{"formula": "hydroxylated α-Al2O3(0001), with 15.3 bridging OH per nm²", "case": "Cl atom (in Cl2Si; bonded to Si; accepting an H bond from O; Cl-Si 2.19 Å) of the adsorbed product of the step O-H* + O-SiCl3* → (O)2SiCl2* + HCl (earlier: SiCl4 binds at O-H and loses Cl as HCl), coverage 0.73 per nm²", "xc": "r²SCAN+rVV10", "remark": "the product may have lower forms", "r(H···A) as hydrogen-bond acceptor from O–H [Å]": 2.55, "height above the topmost non-hydrogen atom of the adsorbate-free surface [Å]": 2.5}